Simulation summary

r²SCAN ΔSCF gives a Zr atom (bonded to 6 O at 2.03 to 2.31 Å and 1 F at 2.14 Å; bonded to the added F; 3.3 Å into the monoclinic ZrO2(010) from the electrode's outer plane) at F on O's site (2.0 Å into the monoclinic ZrO2(010) from the electrode's outer plane) in a stack of TiN(001)/m-ZrO2(010)/TiN(001) (+5.5 O/nm²) (remark: atoms' shifts narrowly missed their lab check; one small model of the interface; a final state screened by an electron from the metal, up to 1 eV under the poorly screened one; the oxide's binding energies are probably too high) a difference of the Zr 3d binding energy from that of gaseous ZrF4 (the solid's counted from the Fermi level, and the gas's from the vacuum level) of -8.82 eV.